Computed values

r²SCAN+rVV10 run on NbRbOBr4 (space group C2) finished: ΔEf = -1.71 eV/atom